Simulation summary

compound, theory, remark, result
H at an interstitial site in amorphous In-Sn oxide (In:Sn = 9:1 at. ratio), DD-PBE0, a learned potential made the glass; not checked against measurements, "site-to-site spread (SD) of the lowest single-hop O–O proton transfer barrier, q = +1 0.23 eV"
H at an interstitial site in amorphous In-Mg oxide (In:Mg = 5:1 at. ratio), HSE06 hybrid DFT, a learned potential made the glass; not checked against measurements; in r2SCAN it would probably ionise first at some sites, "std. dev. of the lowest single-hop energy barrier over sites, H migration among metal sites, charge state -1 0.46 eV"
O at an interstitial site in a-InGaZnO4, r2SCAN meta-GGA, a learned potential made the glass; not checked against measurements; it may sooner change its charge at most sites; a lower hop is often missed, "standard deviation over sites of the lowest single-hop barrier (charge 0, the O-O bond passes to another pair of O) 0.19 eV"
one F atom replacing one O atom in amorphous In-Zn oxide (In:Zn atomic ratio 2:1), r2SCAN meta-GGA, a learned potential made the glass; not checked against measurements; a lower hop is often missed; one hop doesn't show how mobile it is; the sites that gave a value needn't be typical, site-to-site standard deviation of the lowest single-hop migration barrier of F in charge state +1 0.31 eV